optB88-vdW//rev-vdW-DF2 gives the reaction Mo(NH2)Cp2* → Mo(NH2)(Cp)* + (Cp)* on Mo/N-terminated β-Mo2N(001) (remark: this method puts whole depositions too far uphill) a reaction energy at infinite separation of the adsorbed species of -0.65 eV. RPBE//rev-vdW-DF2 gives the surface reaction BF_ads + H_ads → HF_ads + B_ads on Ir(211) (remark: not checked against measurements) a reaction energy at infinite separation of the adsorbed species of 1.71 eV. optB88-vdW//rev-vdW-DF2 predicts that the decomposition of surface-bound MoOCl3 to surface-bound MoOCl2 and chlorine adatom on Mo(321) (remark: this method puts whole depositions too far uphill) has a reaction energy at infinite separation of the adsorbed species of -0.77 eV. RPBE//rev-vdW-DF2 gives the reaction CCCHCC* → CHCC* + C2* on Al/Rh-terminated RhAl(110) (remark: not checked against measurements) a reaction energy at infinite separation of the adsorbed species of 0.91 eV. r2SCAN on r2SCAN+rVV10 geometries predicts that the reaction Al-O + HF → Al-F + H-O of one molecule with one Al-O bond in amorphous-phase HfAl2O5 (site-averaged over 3 representative bonds) (remark: the same calculation in r2SCAN+rVV10 missed its lab check on reaction energies; a learned potential made the glass; the search is unsure in glasses with a metal; many such bonds gave no path; at some sites the attacked bond doesn't fully break) has a Δ_rE relative to the infinitely separated molecule and glass, negative if exoergic of -0.14 eV. rev-vdW-DF2 predicts that CN* → C* + N* on CN-precovered Ru(0001) (3.9 CN/nm²) (1.02 nm² of surface per periodic cell) (remark: not checked against measurements) has a reaction energy at infinite separation of the adsorbed species of -0.54 eV. r2SCAN+rVV10//rev-vdW-DF2 predicts that the decomposition of surface-bound CCOH to surface-bound CCO and hydrogen adatom on Cu(111) (remark: not checked against measurements) has a reaction energy at infinite separation of the adsorbed species of -1.11 eV. RPBE//rev-vdW-DF2 predicts that Mo(CO)5* → Mo(CO)4* + CO* on Si-terminated Mo3Si(110) (remark: this method puts whole depositions too far uphill; a bond is so stretched that an adsorbate may be little more than its pieces) has a reaction energy at infinite separation of the adsorbed species of -1.26 eV. rev-vdW-DF2//r2SCAN+rVV10 gives the reaction O-H* + RuCpEt(CO)2 → O-Ru(C5H5)(CO)2* + C2H6 (RuCpEt(CO)2 = dicarbonyl(cyclopentadienyl)(ethyl)ruthenium) at a full inhibitor layer of bis(dimethylamino)dimethylsilane (bound by SiMe2(NMe2)2 + H* → SiC4H12N* + C2H7N; 0.7 per nm²) on methylated amorphous SiO2 with 2.8 × 10¹⁴ Si-CH3/cm² and 1.4 × 10¹⁴ OH/cm² (SiOCH model) (cell footprint 1.45 nm²) (remark: not checked against measurements; one patch of a glass that a learned potential made; the separated products may be too high; the slab may have a lower form) a reaction energy from the separated reactants to the separated products of 0.16 eV. HSE06-D3(BJ)//r2SCAN+rVV10 gives the reaction MoO2Cl2 → MoO2Cl* + Cl* at a full inhibitor layer of butanethiol (bound by BuSH → C4H9S* + H*; 0.8 per nm²) on bare amorphous HfO2 surface (cell footprint 1.19 nm²) (remark: not checked against measurements; one patch of a glass that a learned potential made) a reaction energy before product desorption, relative to the separated reactants of -2.60 eV. PBE0-D3(BJ) on r2SCAN+rVV10 geometries gives the reaction Si-N + HCl → Si-Cl + H-N of one molecule with one Si-N bond in amorphous-phase Si3N4 (for one representative 1.8 Å Si–N bond, attacked Si coordinated by 4 N, leaving N by 3 Si, at 100° and 135° to the breaking bond) (remark: the same calculation in r2SCAN+rVV10 missed its lab check on reaction energies; a learned potential made the glass; other bonds change too; the molecule splits at another bond first) a Δ_rE relative to the infinitely separated molecule and glass, negative if exoergic of 0.83 eV. optB88-vdW//rev-vdW-DF2 gives CH2C(O)CHCC* dissociation into CH2CCHCC* + O* on ScSi(010) (Sc/Si termination, c < a < b setting) (remark: not checked against measurements; the program warned about an electronic state) a reaction energy at infinite separation of the adsorbed species of -0.08 eV. optB88-vdW//rev-vdW-DF2 predicts that cleavage of hydrogen from surface-bound AlHI2, with AlI2 and H both staying adsorbed, on Al3Ta(110) terminated by aluminum (remark: this method puts whole depositions too far uphill) has a reaction energy at infinite separation of the adsorbed species of 0.69 eV. RPBE//r2SCAN+rVV10 gives the reaction HexSH → SH* + C6H13* (HexSH = hexanethiol) on clean TiN(100) surface (cell footprint 1.16 nm²) (remark: not checked against measurements) a reaction energy before product desorption, relative to the separated reactants of -0.04 eV. RPBE//rev-vdW-DF2 gives the elementary step CHCCHCHCHC* + * → CHCCH* + CHCHC* on Rh(211) (remark: not checked against measurements) a reaction energy at infinite separation of the adsorbed species of 0.07 eV. r2SCAN+rVV10 gives the reaction O-H* + O-SiH2(NHtBu)* → (O)2SiH2* + tBuNH2 (later ligand exchange; following O-H* + SiH2(NHtBu)2 → O-SiH2(NHtBu)* + tBuNH2; the grafted Si is bonded to one O of the surface) on amorphous InGaZnO4 with 6.9 OH/nm² (cell cross-section 1.16 nm² parallel to the surface) (remark: not checked against measurements; one patch of a glass that a learned potential made) an overall reaction energy to separated products, best site found of 0.24 eV.